{"formula": "tetragonal ordered ReAl0.5Ga0.5Si", "sg": "P4mm, #99", "case": "1 + 1 superlattice", "xc": "RPA@r2SCAN", "enthalpy of formation [eV per atom]": -0.41}
{"formula": "Ni2AsSe2", "case": "two-dimensional (2D) nanosheet, two layers, turned 180°, Se over As", "xc": "PBEsol+DMFT", "calculated band gap [eV]": 0.00}